First-principles data

Calculations on GeH4 adsorbed on Ru(0001), with a full layer of H in fcc hollows (coverage 0.99 per nm², intact) with r²SCAN+rVV10 yield a net charge of the adsorbed species by Bader partitioning of 0.00 e and a work function shift upon adsorption of -0.05 eV.

Calculations on AlH3(N(CH3)3) adsorbed on Al-terminated RuAl(100) precovered with 14.9 Al per nm² (simulation cell of 1.07 nm² in the surface plane) with rev-vdW-DF2 (remark: a bond is so stretched that an adsorbate may be little more than its pieces; an adsorbed state may be short-lived; the layer is metastable) yield a net charge of the adsorbed species by Bader analysis of -0.20 e, an adsorbate-induced work function change of -0.69 eV and a highest harmonic vibrational frequency of the adsorbate of 3045 1/cm.

Calculations on HNEt2 adsorbed on α-quartz SiO2(0001) with 9.7 geminal silanols per nm² (intact molecule, surface coverage 0.70 nm^-2) with r²SCAN+rVV10 (remark: at best metastable, as a reacted form is lower in r2SCAN+rVV10) yield a net charge of the adsorbed species by Bader partitioning of 0.13 e and a change in vacuum level on adsorption of -0.87 eV.

With r²SCAN+rVV10, we obtain for TiCl4 on a-HfO2 with 6.7 F per nm² (intact molecule, surface coverage 0.84 nm^-2) (remark: one small patch, and a learned potential made the glass; the surface is metastable, as it has a lower form; a bond of the surface opens) a net charge of the adsorbed species by Bader partitioning of -0.04 e and a change in vacuum level on adsorption of 0.86 eV.

With rev-vdW-DF2, we obtain for SiOH adsorbed on Mo(111) a net charge of the adsorbed species by Bader analysis of -0.57 e, a work function change upon adsorption at one adsorbate per 1.2 nm² of -0.08 eV and a highest harmonic vibrational frequency of the adsorbate of 3568 1/cm.

Calculations on Al(OiPr)3 adsorbed on bare Cu(111) (coverage 0.67 per nm², intact) with r²SCAN+rVV10 yield a net charge of the adsorbed species by Bader partitioning of 0.01 e and a work function shift upon adsorption of -0.71 eV.

With r²SCAN+rVV10, we obtain for W(NtBu)2(NMe2)2 adsorbed on amorphous Al2O3 with 7.2 OH per nm² (intact molecule, surface coverage 0.45 nm^-2) (remark: one small patch, and a learned potential made the glass; the surface is metastable, as it has a lower form; at best metastable, as a reacted form is lower in r2SCAN+rVV10) a net charge of the adsorbed species by Bader partitioning of 0.00 e and a change in vacuum level on adsorption of -0.48 eV.

With rev-vdW-DF2, we obtain for COOH(ads) on TiN(100) with N/Ti termination a net charge of the adsorbed species by Bader analysis of -0.68 e, a work function change upon adsorption at one adsorbate per 1.07 nm² of 0.24 eV and a highest harmonic vibrational frequency of the adsorbate of 3422 1/cm.